DFT results

Calculations on the neutral point defect Va<sub>Al</sub> in tetragonal ScTiCu<sub>4</sub>GaAl (P4/mmm) (32-atom host supercell) with DFT-r2SCAN yield a density of states within about 0.4 eV of the Fermi energy of 0.363 states/eV per atom.

With DFT-r2SCAN, we obtain for the point defect Pd<sub>In</sub> in Ti<sub>2</sub>InN MAX phase (1-in-8 replacement) a lattice parameter along the a axis of 3.067 Å, a length of lattice vector c of 13.91 Å, an average distance from the dopant site to its 12 nearest neighbors of 3.000 Å and a ΔV/V (per-atom volumes) of -0.971 %.

With DFT (LDA), we obtain for the point defect Ta<sub>Al</sub> in cubic Al (Fm-3m) (6.25% Ta-doped) a density of states within about 0.4 eV of the Fermi energy of 0.448 states/eV per atom.

With PET-MAD-S 1.6 (machine-learned potential), we obtain for a (1 1 0) slab of cubic KBaSb (F-43m) (14.4 Å slab) a surface energy σ of 0.40 J/m2.